Simulation summary

According to r2SCAN+rVV10, the neutral V_Si defect (site 2 of 2) in BaSr2Mn2Si4O14 (No. 5) (46-atom cell) has a net spin moment of the cell of 14 μB and a largest spin moment on one atom of 3.385 μB. At the r2SCAN level, the neutral P_i defect in In3P2Sb (No. 156) (48-atom cell) (remark: doubtful: the moment doesn't fit the electron count, so bands are partly filled on this k-mesh) shows a net spin moment of the cell of 0.556 μB and a largest spin moment on one atom of 0.144 μB. At the N12 level, a neutral Mg vacancy (site 1 of 2) in Mg2HgZn2S5 (Cm) (30-atom cell) (remark: doubtful: the moment doesn't fit the electron count, so bands are partly filled on this k-mesh) shows a net spin moment of the cell of 1.001 μB and a largest spin moment on one atom of 0.204 μB. According to PBEsol, the W_Ru defect in FeSi-type RuSi (No. 198) (1 in 16) (remark: doubtful) has a net spin moment of the cell of 0.226 μB and a largest spin moment on one atom of 0.042 μB. According to PBEsol, Fe substituting for Ge in beta-Ge3N4 (P63/m) (1 in 18) has a net spin moment of the cell of 4 μB and a largest spin moment on one atom of 2.749 μB. At the r2SCAN level, the Co_Ga defect in hexagonal InGaO3 (1 in 8) shows a net spin moment of the cell of 4 μB and a largest spin moment on one atom of 2.958 μB. According to HSE06, the Fe_Mn defect (site 1 of 2) in Mn3Rh2Se8 (No. 12) (1 in 6) (remark: not the ground state) has a net spin moment of the cell of 21 μB and a largest spin moment on one atom of 4.564 μB. According to PBEsol, Mn substituting for Ni in NiO (R-3m) (1 in 14) has a net spin moment of the cell of 3 μB and a largest spin moment on one atom of 3.842 μB. According to r2SCAN, Au substituting for Sn in CaSnO3 (R-3) (25% Au) has a net spin moment of the cell of 1 μB and a largest spin moment on one atom of 0.349 μB. At the r2SCAN+D3(BJ)-ATM level, the neutral He_i defect in K2IrF6 (No. 164) (27-atom cell) shows a net spin moment of the cell of 3 μB and a largest spin moment on one atom of 0.603 μB. At the LDA level, the neutral Cr_In defect in a sheet of InCrS3 (20-atom cell) shows a net spin moment of the cell of 15 μB and a largest spin moment on one atom of 3.281 μB. According to r2SCAN, the neutral Ta_i defect in VTaO4 (No. 12) (36-atom cell) has a net spin moment of the cell of 17 μB and a largest spin moment on one atom of 2.031 μB. According to PBEsol+U, H substituting for O (site 2 of 3) in K6Fe2O5 (Cm) (1 in 10) has a net spin moment of the cell of 1 μB and a largest spin moment on one atom of 3.567 μB. According to PBEsol, a neutral As vacancy (next to 2 Al and 2 In) in InAl3P2As2 (Amm2) (32-atom cell) (remark: doubtful: the moment doesn't fit the electron count, so bands are partly filled on this k-mesh) has a net spin moment of the cell of 0.569 μB and a largest spin moment on one atom of 0.043 μB. At the HSE06 level, the neutral V_O defect (4-fold site) in NaUO4 (No. 166) (24-atom cell) shows a net spin moment of the cell of 2 μB and a largest spin moment on one atom of 0.436 μB. At the r2SCAN+D3(BJ)-ATM level, Pd substituting for Al in zinc-blende AlP (F-43m) (1 in 27) (remark: doubtful: the moment doesn't fit the electron count, so bands are partly filled on this k-mesh) shows a net spin moment of the cell of 1.25 μB and a largest spin moment on one atom of 0.316 μB. At the PBEsol level, the O_N defect (site 3 of 3) in B3N2P (No. 21) (1 in 8) shows a net spin moment of the cell of 1 μB and a largest spin moment on one atom of 0.116 μB. According to TM, Y substituting for Ca in LiCaCl3 (R3c) (1 in 6) has a net spin moment of the cell of 1 μB and a largest spin moment on one atom of 0.598 μB. According to r2SCAN, the neutral Y_i defect in RbYIn2Cl6 (No. 146) (30-atom cell) has a net spin moment of the cell of 0.998 μB and a largest spin moment on one atom of 0.193 μB. At the PBEsol level, Ag substituting for Pb (7-fold site) in Pb3Zr2TiO9 (Cm) (1 in 9) shows a net spin moment of the cell of 1 μB and a largest spin moment on one atom of 0.314 μB. According to TPSS, the neutral V_Ac defect in Na2AcYSe4 (No. 10) (32-atom cell) has a net spin moment of the cell of 2.999 μB and a largest spin moment on one atom of 0.272 μB. According to r2SCAN, the Ag_Mo defect in epsilon-MoO3 (1 in 8) has a net spin moment of the cell of 3 μB and a largest spin moment on one atom of 1.746 μB. According to PBEsol, the neutral V_N defect (site 7 of 8) in SnGeSi4N8 (No. 6) (28-atom cell) (remark: doubtful) has a net spin moment of the cell of 0.500 μB and a largest spin moment on one atom of 0.103 μB. According to PBEsol, a neutral Cl interstitial in Ca2NiTe4O10Cl2 (P-1) (38-atom cell) has a net spin moment of the cell of 3 μB and a largest spin moment on one atom of 1.451 μB.